Simulation summary

r2SCAN+rVV10 run on MoF6 adsorbate on a clean GaAs(110) substrate, adsorbed without dissociation, 0.74/nm² finished: E_def,surf = 0.44 eV, ΔE_def of the adsorbate = 1.48 eV, ΔE_int of the deformed adsorbate and slab = -2.81 eV, dispersion component of the adsorption energy from the nonlocal correlation functional = -0.36 eV